First-principles data

* BaLiSi in P6<sub>3</sub>/mmc, No. 194: MACE-MPA-0 (machine-learned potential) elastic constant C44 21.63 GPa, Poisson's ratio (Hill average) 0.274, longitudinal speed of sound in a polycrystal 4.032 km/s, transverse speed of sound in a polycrystal 2.251 km/s, elastic Debye temperature 241.1 K
* Ti<sub>2</sub>IrPtNi<sub>2</sub>Ga<sub>2</sub> in P-4m2, No. 115: GGA-PBEsol volume 14 Å³ per atom
* InGa<sub>2</sub>Se<sub>3</sub> in C2/m, No. 12: HSE06+D3(BJ) theoretical band gap 1.8 eV
* AlBrF in P-1: rev-vdW-DF2 theoretical band gap 3.0 eV
* SrCuCrS<sub>3</sub> in P2<sub>1</sub>/m, No. 11, spins up-up-down-down: r²SCAN largest spin moment on one atom 2.717 μB, energy relative to the parallel start 38.66 meV per Cr atom
* NbRu<sub>4</sub>Al<sub>3</sub> in Cmmm, No. 65: r2SCAN-L density of states within about 0.4 eV of the Fermi level 0.486 states/eV per atom
* C<sub>10</sub>H<sub>18</sub>Br<sub>2</sub>N<sub>4</sub>S<sub>2</sub>Sn in P-1, No. 2, +2.4% uniaxial strain along [010]: PET-MAD-S 1.6+D3(BJ) (machine-learned potential) (remark: doubtful: the cells may differ in a second way, such as a distortion that only some of them made, so their differences needn't come from the stated change) energy relative to the unstrained cell -0.010 meV/atom
* Ga<sub>2</sub>SeS in P2/m, No. 10: HSE (remark: doubtful) mean electron effective mass 0.42 electron masses
* TiCoAgAl in I-4m2, No. 119: HSE density of states within about 0.2 eV of the Fermi level 0.612 states/eV per atom, mean Fermi velocity 3.317 10⁵ m/s
* Sn<sub>3</sub>GaN in Cmcm, No. 63: HSE12s volume 21 Å³ per atom
* Cd<sub>3</sub>Mg<sub>2</sub>SSe<sub>4</sub> in R3m, No. 160: MACE-MPA-0 (machine-learned potential) formation energy -0.9 eV per atom
* SnGe<sub>3</sub>Se<sub>3</sub>Te in Pm, No. 6, +2.4% biaxial strain in the (001) plane, other dimensions held: DFT-LDA hole mass (harmonic mean over directions) 0.483 m_e
* RuCo<sub>3</sub>Cu in R3m, No. 160: GGA-PBEsol density of states within about 0.2 eV of the Fermi level 1.154 states/eV per atom, spin polarisation near the Fermi level -33.41 %, largest spin moment on one atom 1.653 μB
* AsOF in P2<sub>1</sub>, No. 4: r2SCAN+D3(BJ) hole mass (harmonic mean over directions) 1.909 m_e
* La2Y3LuO9 in P3m1, -3.6% uniaxial strain along [0001]: HSE06@PBE theoretical band gap 5.6 eV
* As<sub>4</sub>Se<sub>2</sub>S<sub>3</sub> in C2/c, No. 15, -1.2% uniaxial strain along [100]: revPBE0 (remark: doubtful) extinction coefficient at 589 nm 0.000